Simulation summary

Task: estimate the r²SCAN result for BaCa2Au2 (I4/mmm).
Answer: interband ε_2 at 3 eV 1.2 and interband ε_2 at 5 eV 7.2